Computed values

Compound & Symmetry & Case & Functional & Result \\
\hline
Cd2Zn2S3Se & P3m1 & +0.5% uniaxial strain along [0001] & GGA-PBEsol & ΔE vs. the undeformed cell 0.139 meV atom⁻¹; longitudinal stress in uniaxial tension (+) or compression (−) 0.456 GPa \\
YSc2InN4 & I-4m2 & +1.5% biaxial strain in the (001) plane, other dimensions held & GGA-PBEsol & ΔE vs. the undeformed cell 7.319 meV atom⁻¹; average in-plane stress (tensile positive) 6.081 GPa \\
tetragonal Ba$_2$ZrTiO$_6$ & P4mm, no. 99 & -1.5% isotropic strain within the (001) plane & PET-MAD-S 1.6 (machine-learned potential) & ΔE vs. the undeformed cell 6.384 meV atom⁻¹; average in-plane stress (tensile positive) -4.981 GPa \\
Tl2Cu2SnS4 & Ibam & +1.2% biaxial strain in the (100) plane & GGA-PBEsol & ΔE vs. the undeformed cell 0.562 meV atom⁻¹; average in-plane stress (tensile positive) 0.409 GPa \\
Ca2NI & R-3m & -1% uniaxial strain along [11-20] & GGA-PBEsol & ΔE vs. the undeformed cell 0.750 meV atom⁻¹; longitudinal stress in uniaxial tension (+) or compression (−) -1.079 GPa \\
tetragonal LaRuSi & P4/nmm, no. 129 & -4.5% (001) biaxial strain, out-of-plane dimension fixed & SevenNet-0 (machine-learned potential) & ΔE vs. the undeformed cell 54.14 meV atom⁻¹; average in-plane stress (tensile positive) -9.736 GPa \\
orthorhombic ZnSnPAs & I2$_1$2$_1$2$_1$, no. 24 & uniaxially strained by +1.5% along [001] & GGA-PBEsol & ΔE vs. the undeformed cell 1.075 meV atom⁻¹; longitudinal stress in uniaxial tension (+) or compression (−) 1.035 GPa \\
trigonal ordered Ge$_{0.25}$Si$_{0.75}$C & P3m1, no. 156 & +1.5% [0001] uniaxial strain, lateral dimensions fixed & PET-OMat-S+D3(BJ) (machine-learned potential) & ΔE vs. the undeformed cell 3.666 meV atom⁻¹; longitudinal stress in uniaxial tension (+) or compression (−) 7.374 GPa \\